Computed values

crystal; method; result
R-3m Bi2Te2Se(0001) on P-3m1 HfS2(0001); r2SCAN+rVV10; "work of separation 0.245 J/m²; shortest distance across 3.58 Å; interface dipole -0.193 eV"
La(111)–C-terminated Ti₃AlC(001) interface; r2SCAN+rVV10; "work of separation 2.39 J/m²; work of adhesion (at most twice the metal's surface energy) 1.70 J/m²; contact angle 0 degrees; spacing 2.31 Å"